Computed values

| crystal | symmetry | case | theory | remark | result |
|---|---|---|---|---|---|
| c-Si | - | Na at an interstitial site, in the lowest form on its migration path | DFT (r2SCAN) | this method missed its lab check | isotropic principal value of the elastic dipole (positive if it expands the crystal) (charge +1, Fermi level at the valence band top) 9.0 eV |
| B2 AlNi | Pm$\bar{3}$m, #221 | Nb incorporated on the Ni sublattice | RPBE | not checked against measurements | isotropic principal value of the elastic dipole (positive if it expands the crystal) 11.4 eV |
| alpha-Ge | - | substitutional Sn dopant, in its lowest form at each charge | DD-r2SCAN | - | isotropic principal value of the elastic dipole (positive if it expands the crystal) (charge 0) 5.0 eV |
| CsCl-type AlRu | - | Be incorporated on the Al sublattice | DFT (r2SCAN) | not checked against measurements | isotropic principal value of the elastic dipole (positive if it expands the crystal) -6.2 eV |